First-principles data

crystal & method & remark & result \\
\hline
Sn (100) in contact with BaO-terminated cubic perovskite-structured BaZrO$_{3}$ (001) & r²SCAN+rVV10 with HSE06 band edges & - & electron barrier 1.33 eV \\
In (101) in contact with Hf-terminated orthorhombic perovskite-structured SrHfO$_{3}$ (101) & r²SCAN+rVV10 with HSE06 band edges & - & electron barrier 2.19 eV \\
hexagonal CdS (10$\bar{1}$0) covered by PdTe$_{2}$ (0001) & r²SCAN+rVV10 with HSE06 band edges & this method failed a lab check: a barrier's change between two metals on one substrate & electron barrier 0.897 eV; hole barrier 1.29 eV \\
NaBr (100) covered by BaAg$_{5}$ (0001) & r²SCAN+rVV10 with HSE06 band edges & this method failed a lab check: a barrier's change between two metals on one substrate & electron barrier 1.70 eV; hole barrier 3.64 eV \\
ErAs/CdS (10$\bar{1}$0) & r²SCAN with HSE06 band edges & this method failed a lab check: a barrier's change between two contacts on one III–V crystal; this method failed a lab check: a barrier's change between two nitrides or other such compounds on Si or Ge; 4f levels left out & electron barrier 0.868 eV; hole barrier 1.30 eV \\
LaOBr (001) covered by Al (111), fit 2 & r²SCAN+rVV10 with HSE06 band edges & this method failed a lab check: a barrier's change between two metals on one substrate & electron barrier 1.37 eV; hole barrier 3.65 eV \\
BaSnO$_{3}$ (100) covered by WC (10$\bar{1}$0) & r²SCAN+rVV10 with HSE06 band edges & this method failed a lab check: a barrier's change between two metals on one substrate & electron barrier -0.254 eV; hole barrier 2.84 eV \\
ZnPdF$_{6}$ (01$\bar{1}$2) covered by Pd$_{5}$B$_{2}$ (100) & r²SCAN+rVV10 with HSE06 band edges & this method failed a lab check: a barrier's change between two metals on one substrate & electron barrier 1.79 eV; hole barrier 2.11 eV \\
KTaO$_{3}$ (110) covered by La$_{2}$BiO$_{2}$ (103) & r²SCAN+rVV10 with HSE06 band edges & this method failed a lab check: a barrier's change between two metals on one substrate & electron barrier -0.194 eV; hole barrier 3.62 eV \\
TiO$_{2}$ (101) (I4$_{1}$/amd) covered by Bi$_{4}$Se$_{3}$ (0001) & r²SCAN+rVV10 with HSE06 band edges & this method failed a lab check: a barrier's change between two metals on one substrate & electron barrier 0.233 eV; hole barrier 3.36 eV \\
perovskite CaSnO$_{3}$ (010) covered by Pt (110), fit 4 & r²SCAN+rVV10 with HSE06 band edges & this method failed a lab check: a barrier's change between two metals on one substrate & electron barrier 1.67 eV; hole barrier 2.54 eV \\
Ta (110) in contact with orthorhombic perovskite-structured YAlO$_{3}$ (001) & r²SCAN+rVV10 with HSE06 band edges & - & electron barrier 2.67 eV \\